DFT-r2SCAN gives a Ga atom (bonded to 4 O; 2.88 Å from the defect) at interstitial H (charge +1; as a hydroxyl; nearest metals Zn at 2.3 Å, Ga at 2.4 Å, Zn at 2.7 Å, In at 2.8 Å and Ga at 2.9 Å) in a-InGaZnO (In:Ga:Zn = 3:1:2) (remark: not checked against measurements; a learned potential made the glass; without the cell's charged background, about 0.2 eV higher per unit of positive charge; with the core hole its sign may differ) an initial-state gallium 1s core-electron binding energy minus its mean value in the film without defects of 0.22 eV and an initial-state Ga 1s core-level binding energy shift relative to the same atom in the defect-free structure of 0.09 eV.
r²SCAN with a full core hole gives an O atom (neighbours Ga at 1.81 Å (which has 4 O), Ga at 1.99 Å (5 O), In at 2.10 Å (6 O)) in In-Ga-O in the amorphous phase (In:Ga at. ratio 3:1) (pristine structure from quench run 2, 1 eV line broadening, absolute energy scale set by the measured peak of ZnO) (remark: such values missed their lab check; a learned potential made the glass) a rising-edge energy at 0.25 Mb in the O K-edge absorption spectrum of 532.15 eV, a spectral centroid Ec of the oxygen K-edge absorption in the range 528 to 548 eV of 538.53 eV, a position of the 1st of 3 absorption peaks at the O K edge of 534.8 eV, an O K-edge NEXAFS peak energy (2nd peak out of 3) of 538.0 eV and an oxygen K-edge NEXAFS peak position (3rd peak out of 3) of 540.1 eV.